Simulation summary

SOGGA11 run on FO2RbSe (P2_1/m, monoclinic) (remark: doubtful) finished: mean electron effective mass = 1.38 m_e
LDA run on SrPtZn4 (P-6m2) (remark: doubtful: it includes the strain energy of another functional's geometry) finished: formation energy = -0.39 eV/atom
PBEsol run on Mn5Fe2Pt3 (P4/mmm) finished: volume = 12.8 Å³/atom
vdW-DF3-opt1 run on C2Cu2N2SeTe (P3m1, trigonal) finished: mean electron effective mass = 0.43 m_e
HSE06 run on Al2SnTe (I-42d, tetragonal) finished: calculated smallest direct gap = 1.768 eV, hole mass (harmonic mean over directions) = 0.215 m_e
PET-OMat-S (machine-learned potential) run on InRu4Sc5 (P4/mmm, tetragonal) finished: formation energy = -0.54 eV/atom
mBEEF run on AlIn4P4Sb (R3m, rhombohedral), under uniaxial strain of +0.5% in the [0001] direction finished: volume = 26.4 Å³/atom
PBEsol run on Au2CoInSn (P3m1, trigonal), AFM stacking of FM (10-11) layers finished: density = 12.20 g/cm³, mean distance to the nearest neighbour = 2.655 Å